With DFT (r2SCAN), we obtain for a Zn atom (bonded to 4 O; 3.42 Å from the defect) at an O vacancy holding one H (charge +1; as H on metal; the missing O was bonded to 2 In, 1 Ga and 1 Zn; nearest metals Ga at 2.0 Å, In at 2.3 Å, Zn at 2.3 Å, In at 2.4 Å and Zn at 3.3 Å) in InGaZnO4 (amorphous) (remark: not checked against measurements; a learned potential made the glass; without the cell's charged background, about 0.2 eV higher per unit of positive charge; with the core hole its sign may differ) an initial-state Zn 1s binding-energy shift (relative to its element's mean in the defect-free film) of 0.10 eV and an initial-state Zn 1s binding-energy shift (relative to the same atom without the defect) of 0.03 eV.